Calculated properties

r2SCAN, from the optical spectrum gives Ir4Si5 (P21/m) (wavelength: 633, thickness: 10) a Drude plasma frequency of 3.53 eV.

Meep, on r2SCAN gives Cu2La2Tl (Cmmm, No. 65) a 248 nm extinction ratio as a wire-grid polarizer of 20.1 dB and a pass-axis transmittance of the wire grid at 248 nm of 44 %.

r2SCAN+D4 gives As4GeSe4 (P-3m1, No. 164) a flat-surface solar absorptance of 40 %, a negative of the ratio of the real to the imaginary part of the permittivity at 633 nm of 0.00, an optical reflectivity at a wavelength of 633 nm of 61 % and a polarization contrast in reflectance at 633 nm of 1 points.

HSE06 predicts that β-germanium disulphide (carriers: electrons) has a HSE06 electron effective mass along the lightest direction of 0.31 m₀, a HSE06 electron effective mass along the heaviest direction of 9.72 m₀, an assured m*_DOS,e (HSE06) of 1.57 m₀, a HSE06 Fermi surface complexity factor for electrons of 2.8, an assured electron complexity factor (HSE06) of 2.8 and a smallest HSE06-calculated vertical energy difference between the electron band and the next band near the CB edge of 0.02 eV.

the bands' velocities (r2SCAN, with PBEsol's spin-orbit correction) predicts that HfTe (P4/nmm, No. 129) has an unscreened plasma frequency (r2SCAN, spin-orbit corrected where applicable) of 2.00 eV.

HSE06 gives AsCd3Cl3 (Pnma, No. 62) a calculated smallest direct gap of 2.55 eV and a calculated E_g (with SOC) of 2.46 eV.

r2SCAN+rVV10 predicts that CsRbSe5 (P212121, No. 19) has a total magnetic moment per atom of 0.00 Bohr magnetons per atom.

a fit to the RPA's screening (on r2SCAN's bands) predicts that Cu2MgSiSe4 (Pmn21) has an inverse range of the dielectric screening of 1.22 Å⁻¹.

ensemble Monte Carlo (on r2SCAN's valleys corrected by HSE06) gives chalcopyrite CdSiAs2 (I-42d) an electron drift velocity under an applied field of 100 kV/cm of 0.61 10⁷ cm/s.

r2SCAN+rVV10 predicts that MgZn4Se5 (P3m1) has an atomic volume of 23.1 Å³/atom.

r²SCAN predicts that Fe8Co3 (C2/m) has a ρ_calc of 8.19 g/cm3, a formation energy with respect to competing phases of 1 meV atom⁻¹, an atomisation energy per atom of 4.82 eV/atom and a total DOS at the Fermi energy of 0.31 per eV per atom.

AMSET without the carriers' screening of phonons (r2SCAN's bands fitted to HSE06's, with spin-orbit coupling) gives Be2MgTe3 (Cc, No. 9) a p-type carrier mobility at 600 K computed with AMSET of 38 cm²/(V s), a maximum p-type power factor at 600 K from AMSET of 13.2 μW/(cm K²), a Seebeck coefficient calculated with AMSET at 600 K and a hole concentration of 10¹⁹ cm⁻³ of 366 μV K⁻¹, a ZT_max (p-type, T = 600 K, κ_ph assumed) of 0.53, a hole mobility μ_h at 600 K along the second-highest-mobility axis (AMSET) of 33 cm²/(V s) and a polar optical phonon scattering rate of holes in the pure crystal at 600 K of 75.7 per ps.

r2SCAN+rVV10 gives La3NaTe4 (I4/mmm, No. 139) a total magnetic moment per atom of 0.00 Bohr magnetons per atom.

r²SCAN gives the (061) facet of MnSi2Sm (Cmcm, No. 63) a surface energy of 1.17 J m-2.

r2SCAN+rVV10 predicts that CdCuGaS3 (C2221, No. 20) has an elastic shear modulus of 27 GPa and an E of 73 GPa.

the Boltzmann equation for a metal (r2SCAN, scaled by Ziman's formula, with PBEsol's spin-orbit correction) gives HfN8ScTi6 (Fm-3m, No. 225) (spin-orbit: if heavy) a ρ_ph(77 K) from Ziman's formula (r2SCAN, with any SOC correction) of 2.13 μΩ-cm.

isotropic Eliashberg theory in r2SCAN predicts that Nd2MgGe2 (P4/mbm) has a superconducting transition temperature from isotropic Eliashberg theory of 0.0 K.

r2SCAN, for the best-conducting or the mean polarisation predicts that BSe3Y4 (R-3m, No. 166) (remark: above a zero of ε1 at 2.05 eV that is too damped to count) has a lowest plasmon resonance energy (max-conductivity or avg. polarization) of 16.62 eV.

r²SCAN predicts that the (001) surface of Zn2(PO4)(OH) (P-1) has a valence band maximum below the vacuum level of 7.43 eV.

r²SCAN gives AgGdTe2 (P-421m, No. 113) (remark: without scattering by spins) a κ_lat along the a axis at 300 K from the phonon Boltzmann equation in r2SCAN of 0.97 W/m·K, a component of the lattice thermal conductivity tensor along b at 300 K (DFT-r2SCAN, BTE) of 0.97 W/m·K, a phonon thermal conductivity along the c axis at 300 K from r2SCAN Boltzmann transport calculations of 0.99 W/m·K, a r2SCAN-BTE orientationally averaged lattice thermal conductivity at 300 K in the isotopically pure limit of 0.98 W/m·K and a κ_L along the highest-κ direction at 300 K (r2SCAN, BTE) of 0.99 W/m·K.

r²SCAN gives Co3Ni (P63/mmc) a ρ_calc of 9.22 g/cm3, a formation energy with respect to competing phases of -6 meV atom⁻¹, an atomisation energy per atom of 4.73 eV/atom and a total DOS at the Fermi energy of 0.50 per eV per atom.

ensemble Monte Carlo (on r2SCAN's valleys corrected by HSE06) gives Ca2CdSe3 (Cc) a (v_peak − v_d(2E_peak))/v_peak for electrons of 33 %, a peak electron drift velocity of 1.18 10⁷ cm/s, a field E at which electron v_d reaches 90% of v_max of 79 kV/cm, an electron mobility parallel to the electric field (Monte Carlo) of 160 cm²/(V s), an electric field at peak electron drift velocity of 100 kV/cm and an average energy per electron in an electric field of 100 kV/cm of 0.292 eV.

revTPSS predicts that FeLaSi (P4/nmm, No. 129) has a heat of formation of -0.60 eV/atom.

r²SCAN predicts that Ag5Ba2S6Y (C2/m, No. 12) has a total magnetic moment per atom of 0.00 Bohr magnetons per atom.